Computed values

| compound | space group | case | method | remark | γ_surf [J/m²] |
|---|---|---|---|---|---|
| BeCr2O4 | Pnma | (111) surface | r2SCAN+U | may be polar | 2.09 |
| Ir1 Ni1 Zr1 | Imma | (121) facet, NM calculation | DFT-r2SCAN | - | 2.28 |
| Ge1 Mn1 Nb1 | P-62m | (20-21) facet | DFT-r2SCAN | - | 1.94 |
| Sc3ZrO | R3m | (0001) surface | DFT-r2SCAN | - | 1.53 |
| NiGeF6 | R-3 | (01-12) surface | DFT-r2SCAN | - | 0.49 |
| LuAuS2 | P63/mmc | (21-30) surface | DFT-r2SCAN | - | 0.60 |
| Ag3 Li1 Mg1 | P2_1/m | (11-3) facet | DFT-r2SCAN | - | 0.90 |
| F9 K5 Th1 | Cmc2_1 | (112) facet | r2SCAN+rVV10 | - | 0.49 |
| Al4C2SeS | I-4 | (100) surface | DFT-r2SCAN | - | 1.87 |
| Li1 Mn1 O4 V1 | Cmcm | (100) facet | r2SCAN+U | - | 0.71 |
| As3 In4 Te1 | I-42m | (100) facet | r2SCAN+rVV10 | - | 0.41 |
| Ag1 Ba1 P1 | P6_3/mmc | (10-11) facet | r2SCAN+rVV10 | - | 0.88 |
| Ge1 N4 Sr4 | C2/c | (021) facet | DFT-r2SCAN | - | 0.74 |
| inverse spinel NiFe2O4 | Imma | (013) facet | r2SCAN+U | may be polar | 1.68 |
| ZnSnBi2 | I-42d | (114) surface | r2SCAN+rVV10 | - | 0.58 |
| Th5Ge4Se | Immm | (010) surface | DFT-r2SCAN | - | 0.90 |